First-principles data

Si₃VW₄ (space group I4/mcm) by HISS => theoretical band gap 0.00 eV
Co₃Mn₄Ni (space group I4/mmm), (100) surface plane, 6.0 Å thick layer by HSE06 => theoretical band gap 0.00 eV